Computed values

We ran r2SCAN+rVV10 on orthorhombic Pd3B(010)/orthorhombic LaInO3(110) (remark: this method failed a lab check: work of separation) and found that its W_sep is 1.39 J/m2.
We ran r2SCAN+rVV10 on hexagonal LiPd(0001)/body-centered tetragonal In(101) and found that its W_sep is 2.26 J/m2, its shortest nearest-neighbour distance across the interface is 2.61 angstrom and its contact potential across the interface is 1.29 eV.